{"formula": "BaZrSi2O7", "sg": "No. 14", "xc": "DFT (r2SCAN)", "first moment of the normalized barium partial phonon density of states [cm^-1]": 99, "first moment of the normalized zirconium partial phonon density of states [cm^-1]": 229, "first moment of the normalized silicon partial phonon density of states [cm^-1]": 593, "first moment of the normalized oxygen partial phonon density of states [cm^-1]": 481}
{"formula": "Cs3NaMo2O8", "sg": "P-3m1", "xc": "DFT (r2SCAN)", "optical dielectric constant": 2.75, "ionic part of the relative permittivity": 5.71, "refractive index n": 1.66, "birefringence Δn": 0.032, "reflectivity below the band gap": 0.061, "αel [Å³ per formula unit]": 25.2}
{"formula": "Na3BaSr2Sb3", "sg": "No. 38", "case": "calculated at 600 K", "xc": "r2SCAN+rVV10", "lattice thermal conductivity κL in the a direction [W m-1 K-1]": 1.3, "κph ∥ b [W m-1 K-1]": 1.0, "κ_lat (c axis) [W m-1 K-1]": 1.0}
{"formula": "trirutile Li2GeF6", "case": "holes", "xc": "r2SCAN+SOC", "S at carrier concentration 1e+18 cm⁻³ and T = 900 K [μV/K]": 815, "S at carrier concentration 1e+19 cm⁻³ and T = 900 K [μV/K]": 617, "S at carrier concentration 1e+20 cm⁻³ and T = 900 K [μV/K]": 419, "S at carrier concentration 1e+21 cm⁻³ and T = 900 K [μV/K]": 228}